Computed values

We ran BEEF-vdW on TlRbSe in F-43m, cubic (remark: without LO-TO splitting) and found that its maximum zone-center phonon frequency (no LO-TO splitting) is 93 cm⁻¹.
When LiHfPtAl in F-43m, cubic is calculated with PBEsol (remark: without LO-TO splitting), the maximum zone-center phonon frequency (no LO-TO splitting) is 414 cm⁻¹.
When MgGa2Se4 in P-42m is calculated with r2SCAN (remark: without LO-TO splitting), the maximum zone-center phonon frequency (no LO-TO splitting) is 298 cm⁻¹.
When Se2Cl in C2/m, monoclinic is calculated with LDA (remark: without LO-TO splitting), the maximum zone-center phonon frequency (no LO-TO splitting) is 275 cm⁻¹.
We ran LDA on L10 CoPt in P4/mmm (remark: without LO-TO splitting) and found that its maximum zone-center phonon frequency (no LO-TO splitting) is 234 cm⁻¹.
When Mg2CdZnO4 in I-42m, tetragonal is calculated with PET-OMAD-S+D3(BJ) (machine-learned potential) (remark: without LO-TO splitting), the maximum zone-center phonon frequency (no LO-TO splitting) is 537 cm⁻¹.
When BaSrCdAs2 in Cmc21, orthorhombic is calculated with PET-OMAD-S+D3(BJ) (machine-learned potential) (remark: without LO-TO splitting), the maximum zone-center phonon frequency (no LO-TO splitting) is 187 cm⁻¹.
We ran rVV10 on bismuth(III) sulfide in P21/c, monoclinic (remark: doubtful: it relaxed to a cell whose proportions differ from the given one's by over 8%; without LO-TO splitting) and found that its maximum zone-center phonon frequency (no LO-TO splitting) is 280 cm⁻¹.